Calculated properties

La4Te2Se2HF3 (Cm) was studied in PBEsol, where its shear sound speed (polycrystalline) equals 2.582 km s⁻¹ and its Debye characteristic temperature from elastic data equals 306.7 K.
Within optPBE-vdW, Sn11C (P3m1) is found to have an E_f of 0.3 eV per atom.